Calculated properties

formula	symmetry	experiment	method	computed band gap [eV]
W2P3	P-6m2	-	vdW-DF	0.00
AlSb	P42/mnm	AlSb (phase not stated): band gap = 1.6 eV (indirect, conduction minimum at X)	HSE06	1.34